Calculated properties

A neutral N vacancy (site 8 of 8) in ZrGe2Si3N8 (Pm) (42-atom cell) was studied in DFT-LDA (remark: doubtful: the moment doesn't fit the electron count, so bands are partly filled on this k-mesh), where its M_tot per cell equals 0.667 μ_B and its largest atomic spin magnetic moment equals 0.171 μ_B.
Within revPBE, N_O (next to 2 Sb) in O5SbTa (Pm) (sublattice concentration 1/20) is found to have a M_tot per cell of 1 μ_B and a largest atomic spin magnetic moment of 0.810 μ_B.
Within DFT (PBE), Ga_Mg (site 1 of 2) in CaH8Mg3 (Immm) (sublattice concentration 1/6) (remark: doubtful) is found to have a M_tot per cell of 0.481 μ_B and a largest atomic spin magnetic moment of 0.082 μ_B.
A neutral Al interstitial in InAl3O6 (R-3) (30-atom cell) was studied in DFT (PBE) (remark: doubtful), where its M_tot per cell equals 0.280 μ_B and its largest atomic spin magnetic moment equals 0.244 μ_B.
Within DFT (PBEsol), Vac_Ba^0 in Ba2HfO6Zr (P4/mmm) (30-atom supercell) (remark: doubtful: the moment doesn't fit the electron count, so bands are partly filled on this k-mesh) is found to have a M_tot per cell of 1.705 μ_B and a largest atomic spin magnetic moment of 0.159 μ_B.
Fe_Ga (site 2 of 2) in AlGa2In3N6 (P3m1) (sublattice concentration 1/6) was studied in DFT-LDA (remark: doubtful: the moment doesn't fit the electron count, so bands are partly filled on this k-mesh), where its M_tot per cell equals 4.896 μ_B and its largest atomic spin magnetic moment equals 3.651 μ_B.
Within revPBE, Sb substituting for Sn in γ-SnF2 (P41212) (1 in 8) is found to have a M_tot per cell of 0.999 μ_B and a largest atomic spin magnetic moment of 0.289 μ_B.
Within DFT-LDA, Vac_Ti^0 in Ba3O5Ti (I4/mcm) (36-atom supercell) is found to have a M_tot per cell of 4 μ_B.
Within DFT (PBE), Mn substituting for Si in diamond cubic Si (Fd-3m) (1 in 54) is found to have a M_tot per cell of 2.996 μ_B and a largest atomic spin magnetic moment of 2.978 μ_B.
Within DFT (PBE), Ag_Pb in tetragonal lead(II) titanate (doped with 25% silver) (remark: doubtful) is found to have a M_tot per cell of 0.467 μ_B and a largest atomic spin magnetic moment of 0.059 μ_B.
Hf_Sc in scandium orthoaluminate (R3c) (sublattice concentration 1/8) was studied in DFT (PBEsol), where its M_tot per cell equals 1 μ_B and its largest atomic spin magnetic moment equals 0.135 μ_B.
Mo_As in alpha-sodium hexafluoroarsenate(V) (sublattice concentration 1/4) was studied in r²SCAN+rVV10, where its M_tot per cell equals 1 μ_B and its largest atomic spin magnetic moment equals 0.868 μ_B.